Computed values

Formula  Symmetry  Method  Result
Bi2MgSe4  R-3m  r²SCAN+rVV10  dE_g/dP -121 meV/GPa; calculated band gap volume deformation potential 4.21 eV; calculated V(∂E_g^dir/∂V) 4.21 eV; inverse volume compressibility 34.9 GPa
CeAgGe  P63mc  r²SCAN  dE_g/dP -9.1 meV/GPa; calculated band gap volume deformation potential 0.63 eV; calculated V(∂E_g^dir/∂V) -0.51 eV; d ln μ/d ln V of the magnetic moment μ -0.06; inverse volume compressibility 69.4 GPa